DFT results

| formula | symmetry | case | method | remark | result |
|---|---|---|---|---|---|
| As₂CdSi | P4̄m2 | - | r²SCAN | - | mean atomic volume 24.0 Å³/atom |
| As₂BaSb | C2/m | - | HSE06 | doubtful: it includes the strain energy of another functional's geometry | ΔEf -0.68 eV/atom |
| TiAuIn | F-43m | +3% biaxial strain in the (001) plane | r²SCAN | - | mean atomic volume 21.3 Å³/atom |
| C₄SiTi₂W | P3m1 | - | PET-OMat-S (machine-learned potential) | - | bulk modulus 180 GPa |